First-principles data

rev-vdW-DF2//r²SCAN+rVV10 run on GaN(0001) 2×2 (N adatoms, H-covered), reaction Mg(C5H5)2(g) + H* → MgC5H5* + C5H6(g) (exchange with a surface group; the molecule's C atom bonds to the surface group's H atom, and the rest of the molecule stays on the surface) at a surface N adatom, 1.05 nm² cell (remark: not checked against measurements; a bond of the adsorbed molecule has already changed) finished: pre-reaction adsorption energy, negative when bound = -0.81 eV
DFT (r2SCAN) run on amorphous multicomponent oxide with In, Ga and Zn cations in a mole ratio of 10:1:1, In atom (bonded to 5 O; 3.62 Å from the defect) at an O vacancy holding two H (charge 0; as two H on metals; the missing O was bonded to 2 Ga and 1 Zn; nearest metals Ga at 1.6 Å, Ga at 2.1 Å, Zn at 2.1 Å, Ga at 3.2 Å and In at 3.5 Å) (remark: such values missed their lab check, which had only other elements; a learned potential made the glass; includes a lasting rearrangement of the glass) finished: ¹¹⁵In quadrupolar coupling constant C_Q = -268 MHz, EFG asymmetry parameter η = 0.48
rev-vdW-DF2 run on the transition state for diffusion of N into the Si-terminated hexagonal MoSi2(10-11) surface, the most weakly bound atom of an adsorbed layer of 9.8 N atoms/nm² (7 per cell), with the others left on the surface, between its most stable site on the surface and that up to 2.15 Å deep (remark: the layer reconstructs the surface, and other reconstructions may be lower; a whole plane shifted sideways, so it may depend on the slab's size; the highest saddle may be that of a move along the surface; rough, as the saddle is mainly a motion of other atoms) finished: lower frequency of the two N modes orthogonal to the reaction coordinate in a rigid host = 487 cm-1, higher of the two N vibrational frequencies perpendicular to the path (host atoms fixed) = 737 cm-1
HSE06 on r²SCAN geometries run on amorphous indium zinc oxide with an atomic In:Zn ratio of 1:3, O atom (bonded to 3 In and 1 Zn; to 2 In and 2 Zn without the defect; 2.99 Å from the defect) at an O vacancy holding two H (charge 0; as two H on metals; the missing O was bonded to 3 In and 1 Zn; nearest metals In at 1.7 Å, Zn at 2.3 Å, In at 2.4 Å, In at 2.7 Å and In at 3.6 Å) (remark: such values missed their lab check; a learned potential made the glass) finished: ¹⁷O quadrupolar coupling constant C_Q = 2.86 MHz
rev-vdW-DF2 run on the reaction SiH2I2* → SiH2I* + I* on Co/Si-terminated CoSi(100) precovered with 8.5 Cl per nm², 1.17 nm² cell (remark: not checked against measurements; the surface itself rearranges; it may split as it lands; the layer rearranges into a higher form than its reference, and a lower one may exist) finished: reaction energy relative to isolated adsorbed species, without coadsorbate interactions = 1.18 eV
DFT (r2SCAN) run on monoclinic ZrO2 (space group P21/c), Si on Zr's site next to Ti on Zr's site, charge 0 (remark: such values missed their lab check) finished: initial-state O 1s BE shift vs. pristine bulk (one atom, 1.1 Å from defect center) = 0.61 eV, initial-state O 1s BE shift vs. pristine bulk (one atom, 1.4 Å from defect center) = 0.50 eV, initial-state O 1s BE shift vs. pristine bulk (one atom, 2.3 Å from defect center) = 0.48 eV, initial-state O 1s BE shift vs. pristine bulk (one atom, 2.4 Å from defect center) = -0.07 eV, initial-state O 1s BE shift vs. pristine bulk (one atom, 2.6 Å from defect center) = 0.50 eV, initial-state O 1s BE shift vs. pristine bulk (one atom, 2.7 Å from defect center) = 0.40 eV
ωB97X-D3(BJ) run on transition state of the gas-phase ligand exchange Pt(acac)2 + Al(CH3)2Cl → Pt(acac)Cl + Al(acac)(CH3)2, singlet path, step 1 of 2; acac: acetylacetonate finished: Pt–O separation for the bond that undergoes scission in the reaction = 2.01 Å, Mayer bond order of the Pt–O bond broken in the reaction = 0.64, Al–Cl separation for the bond that undergoes scission in the reaction = 2.21 Å, Mayer bond order of the Al–Cl bond broken in the reaction = 0.80, Pt-Cl internuclear distance for the bond formed in going from reactants to products = 2.73 Å, platinum-chlorine bond order from Mayer analysis for the bond that the reaction forms = 0.31
DFT (r2SCAN) run on amorphous In-Zn oxide (In:Zn = 1:5), In atom (bonded to 4 O; 3.48 Å from the defect) at an O vacancy (charge 0; the missing O was bonded to 2 In and 2 Zn; nearest metals In at 1.5 Å, Zn at 2.0 Å, In at 2.5 Å, Zn at 2.5 Å and Zn at 3.3 Å) (remark: such values missed their lab check, which had only other elements; a learned potential made the glass; includes a lasting rearrangement of the glass) finished: ¹¹⁵In quadrupolar coupling constant C_Q = -112 MHz, EFG asymmetry parameter η = 0.18
rev-vdW-DF2//r²SCAN+rVV10 run on SiMe3(NHSiMe3) adsorbed on fluorinated rutile TiO2(110), with 5.2 terminal F and 5.2 bridging F per nm², coverage 0.87 per nm², intact (remark: not checked against measurements; its spin isn't that in which it was relaxed; the gap nearly closes, so it's sensitive to the cell and method; depends on the slab's thickness; the surface is metastable, as it has a lower form; at best metastable, as a reacted form is lower in r2SCAN+rVV10) finished: energy of adsorption, negative when adsorption is favorable = -0.71 eV
HSE06 on r²SCAN geometries run on amorphous indium gallium oxide with an atomic In:Ga ratio of 1:5, H atom (of a hydroxyl; nearest O at 0.974 and 2.07 Å; its O has Ga at 1.89 Å (which has 4 O), Ga at 2.03 Å (6 O)) at interstitial H (charge +1; as a hydroxyl; nearest metals Ga at 2.3 Å, Ga at 2.5 Å, Ga at 2.5 Å, Ga at 2.7 Å and Ga at 3.2 Å) (remark: such values missed their lab check, which had only other elements; a learned potential made the glass) finished: ²H QCC (C_Q) = 0.267 MHz, EFG asymmetry parameter η = 0.09
PBEsol ΔSCF on r²SCAN+rVV10 geometries run on clean (110) surface of tantalum, Si atom (in SiH3; bonded to 3 H, and to 3 Ta of the surface; one of 2 alike) of the adsorbed product of the step Si2H6 → SiH3* + SiH3*, coverage 0.81 per nm² (remark: its lab check passed, but had no case like this; the product may have lower forms) finished: Si 2p3/2 binding energy (referenced to the Fermi level, calibrated to one measured line) = 99.54 eV
transition-state theory on r²SCAN+rVV10 with PBEsol's prefactor run on Cr_1 on Rh(110) (remark: this method missed its lab check on barriers; the slab's magnetism may be an artefact) finished: site-to-site jump frequency per path along the easiest direction at 25 °C = 5.3e+07 s⁻¹, site-to-site jump frequency per path along the easiest direction at 100 °C = 4e+08 s⁻¹, site-to-site jump frequency per path along the easiest direction at 250 °C = 4e+09 s⁻¹, site-to-site jump frequency per path along the easiest direction at 400 °C = 1.4e+10 s⁻¹
r²SCAN with a full core hole run on amorphous multicomponent oxide with In, Ga and Zn cations in a mole ratio of 2:3:1, O atom (neighbours Ga at 1.80 Å (which has 5 O), In at 2.03 Å (6 O), In at 2.11 Å (6 O); 3.92 Å from the defect) at an O vacancy (charge 0; the missing O was bonded to 1 In, 1 Ga and 2 Zn; nearest metals Ga at 1.3 Å, Zn at 1.8 Å, Zn at 1.9 Å, In at 2.4 Å and In at 3.3 Å), 1 eV broadening, energy scale calibrated to ZnO's measured peak (remark: not checked against measurements; a learned potential made the glass) finished: O K-edge σ_abs at peak 1 of 3 = 0.60 Mb, oxygen K-edge photoabsorption cross section at peak 2 of 3 = 1.11 Mb, O K-edge absorption cross section at the 3rd of 3 peaks = 0.36 Mb
TASK on r²SCAN geometries run on α-Ga2O3:Sn (R-3c) with 1.56% of Ga replaced by Sn (6.5 × 10^20 cm^-3), periodic array of neutral dopants, at the undoped r2SCAN lattice, no spin-orbit coupling (remark: the same calculation in HSE06 missed its lab check) finished: theoretical doped-minus-undoped band gap difference using the host-like band edges = -0.066 eV
DD-PBE0 run on F on O's site in amorphous Ga-Zn oxide (Ga:Zn = 1:1), at an O site originally bonded to Ga at 1.79 Å, Zn at 1.90 Å, Zn at 1.95 Å (remark: a learned potential made the glass; not checked against measurements; one site in one model) finished: Fermi level, counted upwards from the conduction band minimum, at which the ion takes two electrons and parts into a neutral O vacancy and a distant ion (charge +1) = -0.65 eV
RPBE run on YSi (yttrium monosilicide) (space group Cmcm), defect pair of an Y-site vacancy and an interstitial N atom (V_Y–N_i), in a hole beside the vacant site (remark: not checked against measurements; probably only metastable against splitting into two defects) finished: formation energy relative to the most stable N site in the extreme Y-rich limit, where a native defect has zero formation energy = 4.77 eV, formation energy relative to the most stable N site in the extreme Si-rich limit, where a native defect has zero formation energy = 0.93 eV, formation energy above that of the most favorable N site, for chemical potentials at the middle of their allowed range = 2.54 eV